Calculated properties

Compound & Symmetry & Method & Fermi-level density of states [per eV per atom] \\
\hline
monoclinic Ni$_3$Fe(PO$_4$)$_4$ & Pm, monoclinic & r2SCAN+U & 0.12 \\
Fe2NiP & I-4 & r2SCAN & 0.57 \\
tetragonal Mg$_2$ZrCu & P4mm, tetragonal & r2SCAN & 0.50 \\
rhombohedral Ca$_3$Pd$_7$Ga$_2$ & R-3m, rhombohedral & r2SCAN & 0.33 \\